| Compound | System | Functional | Remark | Log10 of the net rate per site in s⁻¹, ignoring competing reactions (150 °C) | Log10 of the net rate per site in s⁻¹, ignoring competing reactions (250 °C) | Log10 of the net rate per site in s⁻¹, ignoring competing reactions (350 °C) |
|---|---|---|---|---|---|---|
| clean Cu(111) | reaction Ru(tmm)(CO)3 → Ru(tmm)(CO)2* + CO* (Ru(tmm)(CO)3 = tricarbonyl(trimethylenemethane)ruthenium) at a full inhibitor layer of 2,2,6,6-tetramethyl-3,5-heptanedione (enol) (bound by Hthd → C11H19O2* + ½ H2; 1.3 per nm²), 1.48 nm² cell, gas at 10 Pa | transition-state theory on rev-vdW-DF2//r2SCAN+rVV10 | not checked against measurements; from a constrained structure, not a true saddle; the inhibitors move aside, over an unknown barrier; the product can fall back, so it assumes a further step that takes 1 s; the top may be a constrained point on the way into the layer; with estimated vibrations | -10.5 | -11.1 | -11.4 |